First-principles data

Formula	Space group	Case	Method	Mean high-frequency relative permittivity	Mean long-wavelength refractive index
PdPbF6	R-3	(0001) plane strained biaxially by -1%	SG4	3.817	1.954